First-principles data

formula	symmetry	observed	method	calculated smallest direct gap [eV]
zinc-blende gallium phosphide	-	smallest direct gap 2.78 eV (298 K, at zone centre)	revTPSS	1.996
SiZr2TiO8	C2/m	-	DFT (PBE)	1.496